Computed values

When Pb<sub>2</sub>FePaO<sub>8</sub> (space group Cmmm) is calculated with r²SCAN, the average net Bader charge per Pb atom is 2.17 e, the average net Bader charge per Fe atom is 1.92 e, the average net Bader charge per Pa atom is 3.00 e and the average net Bader charge per O atom is -1.16 e.
We ran r²SCAN on CaRuSi<sub>2</sub> (space group P2<sub>1</sub>/m) and found that its average net Bader charge per Ca atom is 1.38 e, its average net Bader charge per Ru atom is -1.31 e and its average net Bader charge per Si atom is -0.04 e.
We ran r²SCAN on NiSi<sub>3</sub>P<sub>3</sub> (space group P2<sub>1</sub>) and found that its average net Bader charge per Ni atom is -0.19 e, its average net Bader charge per Si atom is 1.43 e and its average net Bader charge per P atom is -1.36 e.
We ran r2SCAN+rVV10 on LiTlCdTe<sub>2</sub> (space group C2/m) and found that its average net Bader charge per Li atom is 0.88 e, its average net Bader charge per Tl atom is 0.51 e, its average net Bader charge per Cd atom is 0.54 e and its average net Bader charge per Te atom is -0.96 e.
When K<sub>2</sub>MoO<sub>3</sub>S (space group C2/m) is calculated with r²SCAN, the average net Bader charge per K atom is 0.86 e, the average net Bader charge per Mo atom is 2.45 e, the average net Bader charge per O atom is -1.05 e and the average net Bader charge per S atom is -1.03 e.
We ran r2SCAN+U on V<sub>6</sub>O<sub>7</sub>F<sub>5</sub> (space group Pm) and found that its average net Bader charge per V atom is 2.04 e, its average net Bader charge per O atom is -1.19 e and its average net Bader charge per F atom is -0.78 e.
We ran r²SCAN on SrNi2In (space group R3m) and found that its average net Bader charge per Sr atom is 1.32 e, its average net Bader charge per Ni atom is -0.56 e and its average net Bader charge per In atom is -0.20 e.
We ran r²SCAN on URu2Al10 (space group Cmcm) and found that its average net Bader charge per U atom is 1.20 e, its average net Bader charge per Ru atom is -5.20 e and its average net Bader charge per Al atom is 0.92 e.
We ran r2SCAN+rVV10 on LaAgSe<sub>2</sub> (space group P-42<sub>1</sub>m) and found that its average net Bader charge per Ag atom is 0.27 e, its average net Bader charge per La atom is 1.86 e and its average net Bader charge per Se atom is -1.07 e.
We ran r²SCAN on Y<sub>2</sub>CTe (space group R3m) and found that its average net Bader charge per Y atom is 1.80 e, its average net Bader charge per C atom is -2.29 e and its average net Bader charge per Te atom is -1.31 e.
We ran r2SCAN+rVV10 on C<sub>10</sub>H<sub>15</sub>As<sub>5</sub>Cu<sub>2</sub>FeI<sub>2</sub> (space group P-1) and found that its average net Bader charge per Fe atom is 0.60 e, its average net Bader charge per Cu atom is 0.39 e, its average net Bader charge per C atom is -0.06 e, its average net Bader charge per As atom is -0.08 e, its average net Bader charge per H atom is 0.03 e and its average net Bader charge per I atom is -0.43 e.
When FeCu<sub>3</sub>Al<sub>6</sub> (space group P3m1) is calculated with r²SCAN, the average net Bader charge per Fe atom is -3.16 e, the average net Bader charge per Cu atom is -1.98 e and the average net Bader charge per Al atom is 1.52 e.